V_O near the m-HfO<sub>2</sub>(001)/a-SiO<sub>2</sub> interface, 0.6 Å into the amorphous SiO2 from interface 1
functional: HISS
remark: one site in one model; one charge is only metastable; the same calculation in HSE06 missed its lab check
CTL (-1/-2) relative to the m-HfO<sub>2</sub> VBM: 6.90 eV